At the MACE-MPA-0 (machine-learned potential) level, Cd2Zn3Se3Te2 (R3m) shows a Voigt–Reuss–Hill shear modulus of 16.90 GPa, a VRH Young's modulus of 44.88 GPa, an elastic stiffness coefficient c11 of 69.13 GPa, an elastic stiffness coefficient c12 of 31.08 GPa, an elastic stiffness coefficient c13 of 26.60 GPa and an elastic stiffness coefficient c33 of 84.17 GPa.
At the SevenNet-l3i5+D3(BJ) (machine-learned potential) level, LuGa2AlO6 (Cm) (remark: doubtful: it relaxed to a cell whose proportions differ from the given one's by over 8%) shows a formation enthalpy of -2.60 eV atom⁻¹.
According to PBE, SnSiGe2 (R3m) has a formation enthalpy of 0.09 eV atom⁻¹.
At the HSEsol level, V2S3Te (P3m1) (on the lattice of Mo2S3Te) shows a calculated bandgap energy of 0.00 eV.
According to PBE, Ge5Si3 (P3m1) has a harmonic mean of the directional hole effective masses of 0.101 m0.
At the LDA level, Sc2Ge2Te5 (P-3m1) shows a formation enthalpy of -0.69 eV atom⁻¹.
According to PET-OMat-S (machine-learned potential), ScAlN2 (Cm) (+1.5% uniaxial strain along [001]) has a V/N of 12.4 Å3/atom.
According to PBE0@PBE, BeCd2HgTe4 (Pm) (+0.75% biaxial strain in the (010) plane) has a calculated bandgap energy of 1.89 eV.